Computed values

Ra2UZrO6 (Fm-3m, #225)
functional: r2SCAN+U
average volume per atom: 16.7 Å³ per atom

Ni3Ga2Al (P4/mmm, #123)
functional: r2SCAN
average volume per atom: 11.8 Å³ per atom

Fe7Rh (Im-3m)
functional: r2SCAN
average volume per atom: 12.2 Å³ per atom

C13H8Br2INO (P-1, #2)
functional: r2SCAN+rVV10
average volume per atom: 12.4 Å³ per atom